Within r2SCAN, tetragonal BaTiGe in P4/nmm, #129 (+1.6% biaxial strain in the (001) plane) is found to have an a-axis length of 4.372 Å, a c of 10.47 Å, a density ρ of 4.279 g cm⁻³, a mean distance to the closest neighbouring atom of 2.915 Å, a shortest Ti nearest-neighbour distance of 2.623 Å and a longest Ti bond length in the first coordination shell of 2.623 Å.